Simulation summary

At the rev-vdW-DF2 level, substitutional Mg on the B site (Mg_B) in freestanding monolayer h-BN shows a stable charge state at midgap Fermi level of -1 e.
At the r2SCAN+rVV10 level, interstitial Cr inside the layer in free-standing monolayer 2H-MoSe2 shows a stable charge state at midgap Fermi level of 0.00 e.
At the rev-vdW-DF2 level, S on Se's site in free-standing monolayer InSe shows a stable charge state at midgap Fermi level of 0.00 e.
At the HSE06 level, Pb-for-Se substitution in a freestanding 2H-phase WSe$_{2}$ monolayer shows a stable charge state at midgap Fermi level of 0.00 e, a highest thermodynamically stable charge state of 1 e and a most negative stable charge state of -1 e.
According to rev-vdW-DF2, Re-for-Mo substitution in a freestanding 2H-phase MoTe$_{2}$ monolayer has a stable charge state at midgap Fermi level of 1 e.
At the dielectric-dependent range-separated hybrid r2SCAN level, free-standing 2H-WS$_{2}$ monolayer with an adsorbed Br atom shows a stable charge state at midgap Fermi level of 0.00 e, a highest thermodynamically stable charge state of 1 e and a most negative stable charge state of -1 e.
According to dielectric-dependent range-separated hybrid r2SCAN, H-adatom-decorated Ti_Mo in isolated 1L 2H-MoS$_{2}$ has a stable charge state at midgap Fermi level of -1 e, a highest thermodynamically stable charge state of 1 e and a most negative stable charge state of -1 e.
At the rev-vdW-DF2 level, a vacancy of O in free-standing monolayer BiOCl shows a stable charge state at midgap Fermi level of 2 e.
According to rev-vdW-DF2, an Ti atom at an interstitial site inside a suspended 1T-PtSe$_{2}$ monolayer has a stable charge state at midgap Fermi level of 0.00 e.
According to dielectric-dependent range-separated hybrid r2SCAN, V_S–V_S (adjacent, same plane) in free-standing 1T-HfS$_{2}$ monolayer (remark: a further charge may be stable) has a stable charge state at midgap Fermi level of 2 e, a highest thermodynamically stable charge state of 2 e and a most negative stable charge state of 0.00 e.
At the HSE06 level, an adatom of Cl on free-standing monolayer PdS2 (pentagonal) shows a stable charge state at midgap Fermi level of 0.00 e, a highest thermodynamically stable charge state of 1 e and a most negative stable charge state of -1 e.
According to rev-vdW-DF2, palladium adatom on free-standing single-layer 1T-SnS$_{2}$ has a stable charge state at midgap Fermi level of 0.00 e.
At the rev-vdW-DF2 level, free-standing ML MoSi$_{2}$N$_{4}$ with Si incorporated on an interior N lattice site shows a stable charge state at midgap Fermi level of -1 e.